An O atom (bonded to 3 In and 1 Zn; 2.81 Å from the defect) at interstitial H (charge +1; as a hydroxyl; nearest metals Zn at 2.2 Å, In at 2.5 Å, Zn at 2.5 Å, In at 2.5 Å and In at 2.6 Å) in amorphous In-Ga-Zn oxide (In:Ga:Zn = 5:1:6) was studied in DFT-r2SCAN (remark: such values missed their lab check; a learned potential made the glass), where its oxygen-17 quadrupolar coupling C_Q equals 1.58 MHz and its ηQ equals 0.67.

Within DD-r2SCAN, C on Si's site next to Mg on Si's site in α-quartz SiO2 (space group P3221) (in its lowest form at each charge) (remark: the supercell may bias an open shell's anisotropy; not checked against measurements) is found to have a lowest eigenvalue of the elastic dipole tensor in charge state -1, with the Fermi level at the VBM (positive for lattice expansion) of -3.5 eV, a second-largest principal value of the elastic dipole tensor Pij at q = -1 with the Fermi level at the valence band edge (positive sign for expansion) of 2.6 eV and a maximum principal elastic dipole, charge -1, EF − E_VBM = 0 (positive for expansion) of 9.5 eV.

Within rev-vdW-DF2//r2SCAN+rVV10, the reaction Fe(CH3)2* + F* + CH4(g) → Fe(CH3)3* + HF(g) at a top Fe atom (originally bonded to 5 F) on FeF3(01-12) at its fivefold site (1.33 nm² cell) (remark: not checked against measurements; a state may be metastable; its electronic state is in doubt) is found to have a ligand uptake energy (negative = exothermic) of 1.20 eV.

the aqueous cleavage of the Si-Si bond of SiF-Si at a corner of a ten-atom cage cut from silicon and capped with H, as on a (111) face (a cluster model of silicon) by HF with H3O⁺ (reactants plus 3 explicit H2O, preformed etchant complex conc. 1 M, associative mechanism) was studied in ωB97M-V/C-PCM//B3LYP-D4 (remark: this method missed its lab check), where its Gibbs free energy of the reactant complex relative to the separated reactants at 25 °C equals 38.0 kJ/mol, its G_rel of the Si–F bond-forming, H-transfer transition state TS1 (25 °C, zero at separated reactants) equals 98.8 kJ/mol, its G(adduct intermediate) − G(separated reactants) at 25 °C equals 96.5 kJ/mol, its ΔG‡ measured from the separated reactants at 25 °C (TS2: Si–Si scission and H transfer) equals 145.9 kJ/mol and its Gibbs free energy of the product complex relative to the separated reactants at 25 °C equals -59.0 kJ/mol.

the dissociation of adsorbed H₂ into 2 H adatoms on Mo(321) with CH₂CHCH₂ preadsorbed at 2.7 nm⁻² (lateral cell area: 1.11 nm²) was studied in harmonic transition-state theory on optB88-vdW//rev-vdW-DF2 (remark: the same calculation in rev-vdW-DF2 missed its lab check on clean surfaces' barriers), where its log₁₀ of the forward rate constant kf (s⁻¹) at 200 °C equals 12.7, its log₁₀ of the forward rate constant kf (s⁻¹) at 300 °C equals 12.7, its log₁₀ of the forward rate constant kf (s⁻¹) at 400 °C equals 12.8, its log10 of the reverse rate coefficient in s⁻¹ per surface site at 300 °C, for unit coverages of the reacting species equals 3.5 and its log10 γ (reaction probability per gas-phase collision with the surface, no blocking by the layer, 300 °C) equals -0.2.

Gd on Ge's site in α-quartz GeO2 (in the growth that favours it most, with chemical potentials relative to the elements of -8.48 eV for Gd and -3.08 eV for Ge) was studied in r2SCAN with HSE06 band edges (remark: not converged with the cell's size; an unsure finite-size correction; the guest's 4f shell is frozen; not checked against measurements), where its E_f(q = +3, EF = E_VBM) equals -0.02 eV.

Within DFT-r2SCAN, Al on Ge's site at the perfect screw dislocation in Ge (space group Fd-3m) (Burgers vector 1/2⟨110⟩, line along ⟨110⟩, core structure: glide set, reconstructed with a double period, one defect per 16.1 Å of line) (remark: this method missed its lab check in Si; the clean dislocation would itself be charged) is found to have a defect–dislocation binding energy for q = -1, positive for attraction of 0.21 eV.

Hf on Al's site next to O on N's site in wurtzite AlN (space group P63mc) (charge +1, spin 1/2, about C1 symmetry, nucleus: Al with 4 N at 1.88 to 1.90 Å, 5.28 Å from the atom with the most spin) was studied in r2SCAN on HSE06 geometries, where its quadrupole coupling constant CQ(²⁷Al) equals -1.76 MHz and its Voronoi spin population of the atom equals 0.010 electrons.